Simulation summary

Crystal; Symmetry; Case; Theory; Remark; Mean atomic volume [Å^3/atom]
Co6Al5Si; Cmmm; -; HSEsol; doubtful; 10.9
MgVF6; C2/m; -1% biaxial strain in the (100) plane; HSE; -; 13.8
MgCd3Se3Te; Pmm2; -0.5% biaxial strain in the (001) plane; r²SCAN; -; 23.7
AgGa3AsPSe2; P2; P2-ordered; HSE; -; 23.3
InSbSe2; P4/mmm; -; GAM; -; 28.8
CdIn2SiO6; R3; uniaxial [0001] strain of +3%; r²SCAN; -; 11.4
SrAgZn; P-62m; -; PET-MAD-S 1.6 (machine-learned potential); -; 24.6
BaAsTe2F; C2/m; -; r2SCAN+D3(BJ); -; 29.2
Cu2ZnGeS2Te2; C2; under biaxial strain of +1.2% in the (001) plane; HSE; -; 23.1
CaIrGa6; P4/mmm; -; MS-PBEl; -; 18.8
LaIrCu; Imma; -; r²SCAN; -; 18.3
TiVSn2S8; P2/m; -; r2SCAN+D3(BJ); -; 20.8